Simulation summary

Compound & System & Theory & Interatomic distance of the newly created Si-C bond in the reaction product [angstrom] & Si-Si internuclear distance across the new bond in the optimized product structure [angstrom] \\
\hline
stepped (0001) surface of 4H-SiC (bilayer step height), all other surface sites capped by H & reaction SiH2(g) → SiH2* (addition to dangling bonds; the Si atom bridges the two sites) at an atom of a step's edge and a top atom bonded to it (bare C and bare Si), surface cell area 2.62 nm² & r2SCAN+rVV10 & 1.91 & 2.26 \\